beta-NaFeO2-type ZnGeN2, Al_Zn defect / DFT-HSE06 / (+/0) defect level above the top of the valence band 3.22 eV / (+/0) defect level below the bottom of the conduction band 0.03 eV
SrBa3Sb2O9 [P-1], V_Sr defect, site 1b at 0 0 0.5 / r2SCAN with HSE06 band edges / (4+/3+) defect level above the top of the valence band 0.62 eV / (4+/3+) defect level below the bottom of the conduction band 4.50 eV / (3+/2+) defect level above the top of the valence band 0.91 eV / (3+/2+) defect level below the bottom of the conduction band 4.21 eV / (2+/+) defect level above the top of the valence band 0.97 eV / (2+/+) defect level below the bottom of the conduction band 4.16 eV
zinc-blende GaAs [F-43m], As_Ga–N_As / DFT-r2SCAN (remark: at or just beyond a band edge in HSE06) / (+/0) defect level above the top of the valence band -0.23 eV
AgBiS2 [R-3m], Bi vacancy / r2SCAN with HSE06 band edges / (+/3-) defect level above the top of the valence band 0.24 eV / (+/3-) defect level below the bottom of the conduction band 0.87 eV
macedonite (TiPbO3), Cr_i defect / r2SCAN with HSE06 band edges (remark: further charges may be stable) / (6+/4+) defect level above the top of the valence band 0.12 eV / (6+/4+) defect level below the bottom of the conduction band 2.94 eV / (4+/3+) defect level above the top of the valence band 0.25 eV / (4+/3+) defect level below the bottom of the conduction band 2.81 eV / (3+/2+) defect level above the top of the valence band 0.85 eV / (3+/2+) defect level below the bottom of the conduction band 2.21 eV
cubic Y2O3, Ca_Y–Si_Y / DFT-HSE06 / (+/0) defect level above the top of the valence band 1.06 eV / (+/0) defect level below the bottom of the conduction band 4.60 eV / (0/2-) defect level above the top of the valence band 4.98 eV / (0/2-) defect level below the bottom of the conduction band 0.68 eV
YLa3O6 [Ia-3], O_i defect / r2SCAN with HSE06 band edges (remark: further charges may be stable) / (0/2-) defect level above the top of the valence band 1.44 eV / (0/2-) defect level below the bottom of the conduction band 3.08 eV
rhombohedral YOF [R-3m], F vacancy / DFT-HSE06 (remark: further charges may be stable) / (+/0) defect level above the top of the valence band 5.28 eV / (+/0) defect level below the bottom of the conduction band 1.37 eV / (0/-) defect level above the top of the valence band 5.68 eV / (0/-) defect level below the bottom of the conduction band 0.97 eV
AgAsTeO6 [P-31c], As_i defect / r2SCAN with HSE06 band edges (remark: further charges may be stable) / (3+/+) defect level above the top of the valence band 0.67 eV / (3+/+) defect level below the bottom of the conduction band 1.44 eV
trigonal Mo2HfO8 [P-31c], Nb_Mo defect / DD-RSH-CAM (remark: further charges may be stable) / (2+/+) defect level above the top of the valence band 2.62 eV / (2+/+) defect level below the bottom of the conduction band 3.62 eV / (+/-) defect level above the top of the valence band 2.81 eV / (+/-) defect level below the bottom of the conduction band 3.43 eV
InAgS2 [R-3m], Ag_i defect / r2SCAN with HSE06 band edges / (+/0) defect level above the top of the valence band 0.90 eV / (+/0) defect level below the bottom of the conduction band 0.01 eV
3R-CuYO2, O_i defect / r2SCAN with HSE06 band edges (remark: further charges may be stable) / (0/-) defect level above the top of the valence band 1.96 eV / (0/-) defect level below the bottom of the conduction band 1.95 eV / (-/2-) defect level above the top of the valence band 2.66 eV / (-/2-) defect level below the bottom of the conduction band 1.26 eV